With PET-MAD-S 1.6 (machine-learned potential), we obtain for the zinc hafnium oxide Zn2HfO4 (Pbam) (remark: without LO-TO splitting) a highest zone-center phonon of 709 cm-1.

With PBEsol, we obtain for Ti2BN (Cmcm) ([100]–[010] shear strain: +1.5%) a density of states within about 0.2 eV of the Fermi level of 0.357 states/eV per atom, an energy relative to the unstrained cell of 0.946 meV/atom and a shear stress of 2.114 GPa.

Calculations on the tantalum niobium hafnium carbide TaNb2HfC4 (P3m1) with WC (remark: doubtful: it includes the strain energy of another functional's geometry) yield a formation energy of -0.2 eV/atom.

With SevenNet-0 (machine-learned potential), we obtain for TaSi (Pnma) (remark: without LO-TO splitting) a highest zone-center phonon of 383 cm-1.

Calculations on Hf2SnSSe5 (Cm) with r²SCAN+D3(BJ) yield a calculated smallest direct gap of 0.740 eV.

Calculations on Sr3CaCl4Br4 (Cm) with r2SCAN yield a static dielectric constant of 6.

Calculations on the La-Ag-Al compound LaAg2Al3 (P6/mmm) (lattice fixed to that of LaPd2Al3) with LDA yield a density of states within about 0.2 eV of the Fermi level of 0.270 states/eV per atom.

Calculations on V4AlMo3 (Fmmm) with HSE06 yield a lowest optical phonon at the zone centre (negative if imaginary) of 143.9 cm⁻¹.

With r2SCAN, we obtain for the Pt-Ag compound PtAg3 (Pm-3m) (P = 2 GPa) a lattice constant a of 4.033 Å, a density of 13.13 g/cm³, a mean distance to the nearest neighbour of 2.852 Å, a shortest distance from Pt to its first shell of neighbours of 2.852 Å, a longest distance from Pt to its first shell of neighbours of 2.852 Å and a change in volume of -1.405 %.

Calculations on W3MoSe2Te6 (P3m1) (+2.4% axial strain in the [1-100] direction) with r²SCAN+rVV10 yield a mean transverse strain of -0.462 %.

Calculations on MgZnCdS3 (P1) with MACE-MPA-0 (machine-learned potential) yield a lowest optical phonon at the zone centre (negative if imaginary) of 54.53 cm⁻¹.

Calculations on BiP3O4F4 (P1) with r²SCAN+D4 yield a formation energy of -2.0 eV/atom.